{"formula": "NiRh₄Si₂", "sg": "#166", "case": "As atom occupying a Si lattice site (As_{Si}), sublattice concentration 1/8", "xc": "r2SCAN meta-GGA", "electronic density of states near the Fermi level (within about 0.4 eV) [states/eV per atom]": 0.707}
{"formula": "δ′-dititanium nitride", "sg": "#141", "case": "In atom occupying a Ti lattice site (In_{Ti}), sublattice concentration 1/20", "xc": "HSE06 hybrid DFT", "electronic density of states near the Fermi level (within about 0.4 eV) [states/eV per atom]": 0.349}